DFT (r2SCAN) run on interstitial H in amorphous In-Ga-Zn-O with an In:Ga:Zn atomic ratio of 3:1:1, 168-atom model no. 7 (remark: a learned potential made the glass; not checked against measurements) finished: site-averaged energy over all O sites above the lowest-energy form found, q = +1 = 0.90 eV, standard deviation of the energy distribution over all O sites, +1 charge state = 0.37 eV
DFT (r2SCAN) run on O-site vacancy in 1:3 In:Zn amorphous oxide (cation atomic ratio), 153-atom model no. 7 (remark: a learned potential made the glass; not checked against measurements) finished: average energy across every O site after local relaxation only, relative to the most stable form found, +2 charge state = 1.85 eV, SD of the energy distribution over all O sites, charge +2, each site only locally relaxed = 0.75 eV
DFT (r2SCAN) run on interstitial H in amorphous In2O3, 180-atom sample no. 2 (remark: a learned potential made the glass; not checked against measurements) finished: site-averaged energy over all O sites above the lowest-energy form found, q = +1 = 0.93 eV, standard deviation of the energy distribution over all O sites, +1 charge state = 0.37 eV
DFT (r2SCAN) run on interstitial H in amorphous In-Ga-Zn-O with an In:Ga:Zn atomic ratio of 1:4:1, 174-atom model no. 2 (remark: a learned potential made the glass; not checked against measurements) finished: site-averaged energy over all O sites above the lowest-energy form found, q = +1 = 0.81 eV, standard deviation of the energy distribution over all O sites, +1 charge state = 0.36 eV
DFT (r2SCAN) run on oxygen vacancy, low-density amorphous InGaZnO4, 4.75 g/cc, 168-atom model no. 8 (remark: a learned potential made the glass; not checked against measurements) finished: average energy across every O site after local relaxation only, relative to the most stable form found, +2 charge state = 2.03 eV, SD of the energy distribution over all O sites, charge +2, each site only locally relaxed = 0.75 eV
DFT (r2SCAN) run on O-site vacancy in 1:5 In:Ga amorphous oxide (cation atomic ratio), 180-atom model no. 5 (remark: a learned potential made the glass; not checked against measurements) finished: average energy across every O site after local relaxation only, relative to the most stable form found, +2 charge state = 1.81 eV, SD of the energy distribution over all O sites, charge +2, each site only locally relaxed = 0.62 eV
DFT (r2SCAN) run on hydrogen interstitial (H_i) in amorphous Ga-Zn oxide with Ga:Zn = 1:1, 162-atom model no. 5 (remark: a learned potential made the glass; not checked against measurements) finished: site-averaged energy over all O sites above the lowest-energy form found, q = +1 = 0.70 eV, standard deviation of the energy distribution over all O sites, +1 charge state = 0.38 eV
DFT (r2SCAN) run on interstitial H in amorphous In-Ga-Zn oxide (In:Ga:Zn = 1:3:2), 168-atom sample no. 5 (remark: a learned potential made the glass; not checked against measurements) finished: site-averaged energy over all O sites above the lowest-energy form found, q = +1 = 1.04 eV, standard deviation of the energy distribution over all O sites, +1 charge state = 0.42 eV